Simulation summary

We ran HSE06 hybrid DFT on PbSbSe2I (C2/m) (under 6 GPa pressure) and found that its theoretical band gap is 1.20 eV.
In experiments on Kr (fcc, Fm-3m), the exciton binding energy is 1.53 eV (Wannier series Rydberg from n>1 states; n=1 exciton deviates, exciton series spectra). In experiments on Kr (solid, Fm-3m), the refractive index is 1.346 (at 546.1 nm, solid at the triple point). We ran G0W0+BSE on Kr (krypton) (Im-3m) and found that its binding energy of the lowest direct exciton is 2.054 eV, its energy of the lowest bright exciton is 9.749 eV, its onset of strong absorption (10 per μm) is 9.502 eV, its reflectance at 589 nm is 2.443 %, its refractive index at 589 nm is 1.371 and its refractive index at 193 nm is 1.467.
We ran DFT (PBEsol) on PtCuGaMg (F-43m) and found that its elastic constant C44 is 70.91 GPa and its Poisson's ratio (Hill average) is 0.402.
When unstrained Tb2O3 (Ia-3) is measured, the band gap is 3.8 eV. When Tb2O3 (terbium sesquioxide) (P-3m1) ((0001) plane strained biaxially by +2%, remaining dimensions unchanged) is calculated with HSE06 hybrid DFT (remark: doubtful), the theoretical band gap is 4.40 eV.
We ran r2SCAN meta-GGA on Nb3W3Mo2 (Cmm2) (uniaxial strain ∥ [100]: +3%, transverse dimensions constant) and found that its mean distance to the nearest neighbour is 2.775 Å, its shortest distance from Nb to its first shell of neighbours is 2.803 Å and its longest distance from Nb to its first shell of neighbours is 3.345 Å.
We ran SevenNet-l3i5 (machine-learned potential) on Cd5HgSe3Te3 (P3m1) and found that its elastic constant C44 is 10.75 GPa, its Poisson's ratio (Hill average) is 0.356, its longitudinal speed of sound in a polycrystal is 3.030 km/s, its transverse speed of sound in a polycrystal is 1.432 km/s and its elastic Debye temperature is 149.1 K.
We ran PET-OMat-S (machine-learned potential) on TiCo2Si6 (P-3m1) ((11-20) in-plane biaxial strain of -2%) and found that its volume is 13.9 Å³/atom.
We ran vdW-DF-cx on Co2Ag3Al3 (P4/mmm) (under 7.5 GPa pressure) and found that its density of states within about 0.2 eV of the Fermi level is 0.501 states/eV per atom, its spin polarisation near the Fermi level is 7.12 % and its largest spin moment on one atom is 0.286 μB.
We ran DFT (PBEsol) on SbNO (I2_12_12_1) and found that its mean electron mass is 0.44 m_e.
We ran r2SCAN meta-GGA on CoNi3 (P4/nmm) and found that its lowest optical phonon at the zone centre (negative if imaginary) is 89.32 cm⁻¹.
When VF4 (vanadium tetrafluoride) (P2_1/c) (collinear AFM, moments changing sign from one (001) plane to the next) is calculated with r2SCAN meta-GGA (remark: doubtful: it includes the strain energy of another functional's geometry), the energy relative to the ferromagnetic start is -9.19 meV per V atom.
When CaAu3Ni2 (P6/mmm) (lattice fixed to that of BaAu3Ni2) is calculated with r2SCAN meta-GGA (remark: doubtful: the cells may be in different spin or electronic states, so their differences needn't come from the stated change), the density of states within about 0.2 eV of the Fermi level is 0.564 states/eV per atom.
We ran r2SCAN meta-GGA on X2-scandium oxyorthosilicate ((001) plane strained biaxially by +1.5%, remaining dimensions unchanged) and found that its mean distance to the nearest neighbour is 1.783 Å, its shortest distance from O to its first shell of neighbours is 1.627 Å and its longest distance from O to its first shell of neighbours is 2.381 Å.
When C11H15CuCl2N2O2 (P1) (under 2 GPa pressure) is calculated with r²SCAN+D3(BJ), the hole mass (harmonic mean over directions) is 3.269 m_e.
When Y2Sc2InN5 (C2/m) is calculated with DFT (PBEsol), the energy of formation is -1.52 eV/atom.
When Y3Co7Pt2 (R-3m) is calculated with rev-vdW-DF2, the density of states within about 0.4 eV of the Fermi level is 1.254 states/eV per atom, the spin polarisation near the Fermi level is -50.08 % and the largest spin moment on one atom is 1.228 μB.